DFT results

transition-state theory on optB88-vdW//r2SCAN+rVV10 gives (cyclopentadienyl)tris(dimethylamido)hafnium adsorbed on a full inhibitor layer of octylphosphonic acid (bound by OctPO3H2 + OH* → PC8H17O3* + H* + H2O; 5.0 per nm²) on amorphous HfO2 with 6.7 OH per nm² (1.19 nm² cell, gas at 10 Pa) (remark: not checked against measurements; one patch of a glass that a learned potential made; the reference layer relaxed to a lower form; with estimated vibrations) a log10(equilibrium coverage) of the molecularly adsorbed species at 250 °C, as a fraction of sites and with reactions neglected of -7.7.